Simulation summary

PBEsol + transition-state theory with r²SCAN vibrations run on titanium disilicide [#70], stoichiometric compound, lattice parameters in the order a < b < c (remark: the same calculation in r2SCAN missed its lab check on diffusion in compounds; leaves out a mechanism that could be faster; a lower path may exist) finished: E_a of the net-transport (non-tracer) diffusivity of Si along b at 300 °C = 2.83 eV, lg D of Si parallel to b at 100 °C, mass-transport diffusivity rather than tracer diffusivity, D in cm² s⁻¹ = -39.1, lg D of Si parallel to b at 300 °C, mass-transport diffusivity rather than tracer diffusivity, D in cm² s⁻¹ = -25.8, lg D of Si parallel to b at 400 °C, mass-transport diffusivity rather than tracer diffusivity, D in cm² s⁻¹ = -22.1
PBEsol + transition-state theory with r²SCAN vibrations run on LaSi2 [I41/amd], stoichiometric crystal (remark: the same calculation in r2SCAN missed its lab check on diffusion in compounds; leaves out a mechanism that could be faster; a lower path may exist) finished: Arrhenius activation energy of the basal-plane mass-transport diffusion coefficient of Si (not the tracer coefficient) at 300 °C = 1.34 eV, log10[D_Si (cm² s⁻¹)] for net mass transport, not tracer diffusion, at 100 °C, ⊥ c = -19.6, log10[D_Si (cm² s⁻¹)] for net mass transport, not tracer diffusion, at 300 °C, ⊥ c = -13.4, log10[D_Si (cm² s⁻¹)] for net mass transport, not tracer diffusion, at 400 °C, ⊥ c = -11.6
r²SCAN + transition-state theory with r²SCAN vibrations run on PdSi [Pnma], stoichiometric crystal (remark: this method missed its lab check on diffusion in compounds; a lower path may exist) finished: Arrhenius activation energy of the a-axis net-transport diffusion coefficient (not the tracer one) of Si at 300 °C = 1.90 eV, log10 D_Si (cm²/s) at 100 °C, ∥ a, net transport, not tracer = -27.2, log10 D_Si (cm²/s) at 300 °C, ∥ a, net transport, not tracer = -18.2, log10 D_Si (cm²/s) at 400 °C, ∥ a, net transport, not tracer = -15.7, D_0 of Si along the a axis for net transport (not tracer diffusion) = 0.03 cm²/s, activation volume for net-transport (non-tracer) diffusion of Si along the a axis = 0.89 atomic volumes
PBEsol + transition-state theory with r²SCAN vibrations run on rhodium silicide [#62], 0.2 atomic percent excess silicon (remark: the same calculation in r2SCAN missed its lab check on diffusion in compounds; a lower path may exist) finished: E_a of the net-transport (non-tracer) diffusivity of Si along b at 300 °C = 1.97 eV, lg D of Si parallel to b at 100 °C, mass-transport diffusivity rather than tracer diffusivity, D in cm² s⁻¹ = -29.3, lg D of Si parallel to b at 300 °C, mass-transport diffusivity rather than tracer diffusivity, D in cm² s⁻¹ = -20.1, lg D of Si parallel to b at 400 °C, mass-transport diffusivity rather than tracer diffusivity, D in cm² s⁻¹ = -17.5
r²SCAN + transition-state theory with r²SCAN vibrations run on zirconium disilicide [#63], stoichiometric composition (remark: this method missed its lab check on diffusion in compounds; a lower path may exist) finished: E_a of the net-transport (non-tracer) diffusivity of Si along b at 300 °C = 2.71 eV, lg D of Si parallel to b at 100 °C, mass-transport diffusivity rather than tracer diffusivity, D in cm² s⁻¹ = -37.1, lg D of Si parallel to b at 300 °C, mass-transport diffusivity rather than tracer diffusivity, D in cm² s⁻¹ = -24.3, lg D of Si parallel to b at 400 °C, mass-transport diffusivity rather than tracer diffusivity, D in cm² s⁻¹ = -20.7, Arrhenius prefactor for net Si transport diffusivity (not tracer diffusivity) along b = 0.4 cm²/s, b-axis diffusion activation volume of Si for net transport, not tracer diffusion = 0.96 atomic volumes
RPBE + transition-state theory with r²SCAN vibrations run on dizirconium silicide [#140], 0.2 atomic percent excess silicon (remark: the same calculation in r2SCAN missed its lab check on diffusion in compounds; a lower path may exist) finished: Arrhenius activation energy of the basal-plane mass-transport diffusion coefficient of Si (not the tracer coefficient) at 300 °C = 3.54 eV, log10[D_Si (cm² s⁻¹)] for net mass transport, not tracer diffusion, at 100 °C, ⊥ c = -49.5, log10[D_Si (cm² s⁻¹)] for net mass transport, not tracer diffusion, at 300 °C, ⊥ c = -32.8, log10[D_Si (cm² s⁻¹)] for net mass transport, not tracer diffusion, at 400 °C, ⊥ c = -28.2
r²SCAN + transition-state theory with r²SCAN vibrations run on ditantalum silicide [#140], stoichiometric composition (remark: this method missed its lab check on diffusion in compounds; a lower path may exist) finished: Arrhenius activation energy of the basal-plane mass-transport diffusion coefficient of Si (not the tracer coefficient) at 300 °C = 6.79 eV, log10[D_Si (cm² s⁻¹)] for net mass transport, not tracer diffusion, at 100 °C, ⊥ c = -90.5, log10[D_Si (cm² s⁻¹)] for net mass transport, not tracer diffusion, at 300 °C, ⊥ c = -58.4, log10[D_Si (cm² s⁻¹)] for net mass transport, not tracer diffusion, at 400 °C, ⊥ c = -49.6, pre-exponential factor of the net-transport (non-tracer) diffusion coefficient of Si in the basal plane = 20 cm²/s, activation volume of the non-tracer, net-transport diffusivity of Si within the ab plane = 1.16 atomic volumes
PBEsol + transition-state theory with r²SCAN vibrations run on Rh₂Si [#62], stoichiometric composition (remark: the same calculation in r2SCAN missed its lab check on diffusion in compounds; a lower path may exist) finished: E_a of the net-transport (non-tracer) diffusivity of Si along b at 300 °C = 4.33 eV, lg D of Si parallel to b at 100 °C, mass-transport diffusivity rather than tracer diffusivity, D in cm² s⁻¹ = -58.0, lg D of Si parallel to b at 300 °C, mass-transport diffusivity rather than tracer diffusivity, D in cm² s⁻¹ = -37.7, lg D of Si parallel to b at 400 °C, mass-transport diffusivity rather than tracer diffusivity, D in cm² s⁻¹ = -32.0